First-principles data

r2SCAN gives chalcopyrite NaPN2 an ε_inf of 3.78, a wavenumber of the lowest optical phonon at the Γ point of 150 cm⁻¹, a max. Gamma-point phonon frequency (incl. LO/TO splitting) of 1202 cm⁻¹ and a mean polar phonon frequency of 238 cm⁻¹.
HSE06 gives LaBaTlF6 in P-6 a calculated E_g of 5.1 eV.
r2SCAN gives MgTlH3 in Pm-3m a cell volume per atom of 13 A^3/atom.
r2SCAN predicts that La2BeN2 in I4/mmm has a net magnetization of 0.0 μB per atom.